DFT results

With r²SCAN, we obtain for Al₄NP₂As [Pmm2] (+0.5% axial strain in the [001] direction) a volume per atom of 17.9 Å3/atom.

Calculations on Ni₂PdPtSi₂ [P4mm] (+0.8% axial strain in the [001] direction) with GGA-PBEsol yield a volume per atom of 12.5 Å3/atom.